Formula  Space group  System  Theory  Remark  Result
rhombohedral perovskite LaAlO<sub>3</sub>  -  diffusion of interstitial H, path: the lowest for long-range travel within one plane, charge -1  r²SCAN  rough, as the host's stress is far from linear; a rival form or path lies close; it may have changed its form; not checked against measurements  minimum hopping barrier among orientations at ε = +1% under uniaxial stress σ ∥ [100] 1.081 eV
product complex that precedes separation into RuO<sub>3</sub> and Si(O)(OSiH<sub>3</sub>)<sub>3</sub> in the vapor-phase RuO<sub>4</sub> + Si(OSiH<sub>3</sub>)<sub>3</sub> reaction  -  doublet; second reactant: a molecular model of an E′ centre, which is a threefold Si with an unpaired electron; surface modeled: silica  PBE0-D3(BJ)//ωB97X-D3(BJ)  not checked against measurements  enthalpy at 298 K with respect to the infinitely separated reactants -383.1 kJ mol⁻¹
adsorbate-free amorphous HfO<sub>2</sub>  -  reaction Hf(HCOO)* + HCOOH(g) → Hf(HCOO)2* + H* (on O) at a top Hf atom (originally bonded to 5 O), A = 1.19 nm² per surface cell  HSE06-D3(BJ)//r²SCAN+rVV10  not checked against measurements; a state may be metastable; one patch of a glass that a learned potential made  ligand uptake energy (negative = exothermic) -1.77 eV
dissociative electron attachment to gas-phase LaCl<sub>2</sub>I yielding LaCl<sub>2</sub>⁻ + I  -  -  PBE0-D3(BJ)//ωB97X-D3(BJ)  not checked against measurements; includes a large, rough spin-orbit shift  minimum energy thermochemically required for the reaction at 0 K 2.72 eV
interstitial Ru in amorphous La<sub>2</sub>O<sub>3</sub>  -  net charge +2, Fermi energy at midgap, cell average over ground-state sites  DD-PBE0 on r²SCAN geometries  not checked against measurements; a learned potential made the glass; the glass settled further in some cells  dissolution energy with respect to a free Ru atom -4.90 eV
diamond-cubic Ge  -  H<sub>i</sub> center, at the measured lattice, charge -1, C3v symmetry, local vibrational mode: the highest of 2, mainly a stretch of Ge-H  r²SCAN  the cell may be too small  Δω<sub>harm</sub> (H→D at the defect) -414.3 cm-1; harmonic H/D frequency ratio with the defect's H replaced by D 1.409
gas-phase dissociation SnHEt3⁺ → SnEt3 + H⁺  -  -  ωB97M-V//ωB97X-D3(BJ)  not checked against measurements  dissociation energy D_0 8.47 eV
amorphous In-Ga-Zn-O (In:Ga:Zn = 1:2:1)  -  In atom (bonded to 5 O; 2.72 Å from the defect) at an O vacancy (charge +2; the missing O was bonded to 3 In; nearest metals In at 2.3 Å, In at 2.5 Å, In at 2.7 Å, Ga at 3.3 Å and Ga at 3.9 Å)  LAK on r²SCAN geometries  such values missed their lab check, which had only other elements; a learned potential made the glass  ¹¹⁵In NMR quadrupolar coupling parameter C_Q -272 MHz
clean copper (111) surface  -  reaction C3H7Cl2Si* → C3H7* + Cl2Si* at a full inhibitor layer of trichloro(propyl)silane (bound by Si(nPr)Cl3 → SiC3H7Cl2* + Cl*; 2.0 per nm²), slab cell with a surface area of 1.48 nm²  r²SCAN+rVV10  this method missed its lab check on layers' densities and losses; an unconfirmed saddle  activation energy E<sub>a</sub> 1.55 eV
Si(100)-(2×1):H with one H per dimer atom  -  reaction Si-H* + MoO2Cl2 → Si-MoO2Cl* + HCl at a full inhibitor layer of butylphosphonic acid (bound by BuPO3H2 + H* → PC4H10O3* + H2; 5.1 per nm²), less one molecule per cell,, slab cell with a surface area of 1.18 nm²  optB88-vdW//r²SCAN+rVV10  not checked against measurements; the separated products may be too high  energy of the separated products relative to the separated reactants 1.20 eV
BaNi2P4  Immm  r2SCAN structure, axes a < b < c  PBEsol + Boltzmann transport with a constant mean free path  the same calculation in r2SCAN missed its lab check  effective carrier density derived from the magnitude of the averaged Hall coefficient at 295 K 1.65 ×10²² cm⁻³; μ<sub>H</sub>/λ at 295 K (mean free path λ in nm) 1.75 cm²/Vs
amorphous In-Ga-Zn-O (In:Ga:Zn = 3:1:2)  -  Zn atom (bonded to 4 O; 2.73 Å from the defect) at interstitial H (charge +1; as a hydroxyl; nearest metals Ga at 2.4 Å, In at 2.6 Å, In at 2.6 Å, Zn at 2.7 Å and In at 2.8 Å)  LAK on r²SCAN geometries  such values missed their lab check; a learned potential made the glass  nuclear quadrupole coupling constant C_Q of ⁶⁷Zn 21.3 MHz
a-Si<sub>3</sub>N<sub>4</sub> (F: 4.3 nm⁻², NH: 4.3 nm⁻²)  -  reaction F* + RuO4 → RuO4F* (bound by one of its O in the place of that F), slab cell with a surface area of 1.16 nm²  optB88-vdW//r²SCAN+rVV10  r2SCAN+rVV10 missed its lab check on barriers; a higher saddle may lie on the way; its edge-sharing tetrahedra may be unusually reactive; one patch of a glass that a learned potential made; the slab has a lower form  activation barrier from the adsorbed state 1.39 eV; apparent barrier (transition state vs. separated reactants) 0.77 eV
lone copper atom on a free-standing one-layer 1H-WSe<sub>2</sub> membrane with a small pore of two neighbouring missing Se columns  -  -  RPBE on r²SCAN+rVV10 geometries  not checked against measurements; leaving the opening costs more  penetration barrier through the sheet from the landing site 1.56 eV
A15 Mo<sub>3</sub>Ge  -  -  TASK  not checked against measurements  Sharvin conductance per unit area through the (001) plane 0.821 ×10¹⁵ S/m²; Sharvin conductance per unit area through the (110) plane 0.786 ×10¹⁵ S/m²; Sharvin conductance per unit area through the (111) plane 0.785 ×10¹⁵ S/m²; mean ballistic G/A, averaged over all planes 0.798 ×10¹⁵ S/m²
amorphous SiO<sub>2</sub> with 4.1 OH/nm²  -  MoO2Cl2 adsorbed on a full inhibitor layer of butyl(dimethylamino)dimethylsilane (bound by SiMe2(nBu)(NMe2) + H* → SiC6H15* + C2H7N; 2.1 per nm²), less one molecule per cell,, slab cell with a surface area of 1.45 nm²  r²SCAN+rVV10  one patch of a glass that a learned potential made; the slab has a lower form  minimum O(molecule)–H(surface) distance 1.89 Å; height of the precursor Mo atom above the topmost heavy atom of the undisturbed layer -2.8 Å; net QTAIM (Bader) charge of the adsorbed species -0.02 e